Simulation summary

## normal Si-Si bond in the near-interface region of SiO2 on (001)-oriented Si (model 3), depth 1.6 Å in Si (interface 1), 1 O + 3 Si coordination
HISS results
remark: one site in one model; one charge is only metastable; the same calculation in HSE06 missed its lab check
(+2/0) charge transition level above the Si VBM: -0.43 eV
(+1/0) charge transition level above the Si VBM: -0.88 eV

## Si dangling bond back-bonded to three Si atoms near the HfSiO4/Si(001) interface, 0.7 Å below the upper HfSiO4/Si(001) interface (interface 1), in the Si
HISS results
remark: one site in one model; the same calculation in HSE06 failed its lab check
(+1/0) charge transition level above the Si VBM: 0.24 eV
(0/-1) charge transition level above the Si VBM: 1.30 eV

## near-interface H interstitial in Si3N4/Si(001), 0.2 Å deep in the Si from interface 2, bonds to 1 N at charge +1 vs. 1 Si at charge -1
TASK results
remark: one site in one model; one charge is only metastable; includes a wider rearrangement of the stack; its depth differs with its charge; the same calculation in HSE06 missed its lab check
(+1/0) charge transition level above the Si VBM: 2.98 eV
(+1/-1) charge transition level above the Si VBM: 1.37 eV

## vacant Si site near the boundary between Si4O5N2 and a Si(001) substrate, 8.9 Å on the Si side of interface 2, site bonded to 4 Si atoms
r2SCAN meta-GGA results
remark: one site in one model; one charge is only metastable; a nearby site is lower; a lower state of another sort isn't counted; a broken-symmetry spin state; the same calculation in HSE06 missed its lab check
(+1/0) charge transition level above the Si VBM: -0.06 eV

## an O vacancy near the interface of HfO2 on Si(001), 5.2 Å into the amorphous HfO2 from interface 2, the lower (001) face of Si against HfO2, at a site bonded to 3 Hf
TASK results
remark: one site in one model; one charge is only metastable; the defect moves or rebonds away from this site; a nearby site is lower; a lower structure may be missing; the same calculation in HSE06 missed its lab check
(+2/+1) charge transition level above the Si VBM: 2.06 eV